First-principles data

The initial uptake of tricarbonyl(trimethylenemethane)ruthenium after the inhibitor butanal (100 Pa; a full layer wherever it stays) on clean Ru(0001) vs. amorphous SiO2 with 4.1 OH/nm² (precursor pressure of 10 Pa) was studied in transition-state theory on rev-vdW-DF2//r2SCAN+rVV10 (no better than guessing on published processes) (remark: this method missed its lab check on sticking probabilities; first steps on ideal surfaces, not a film's selectivity; one patch of a glass that a learned potential made; the limits are for a further step that takes 1 s or no time; the reference surface relaxed to a lower form; the slab has a lower form; this approach missed its lab check on selectivity; uptake on Ru(0001) may be too high), where its lower estimate of log10 of the relative uptake rate, Ru(0001) vs. SiO2, at T = 250 °C equals -3.4, its lower estimate of log10 of the relative uptake rate, Ru(0001) vs. SiO2, at T = 350 °C equals -2.7, its upper limit of log10 of the uptake rate on Ru(0001) over that on SiO2 at 250 °C equals -1.0 and its upper limit of log10 of the uptake rate on Ru(0001) over that on SiO2 at 350 °C equals 1.3.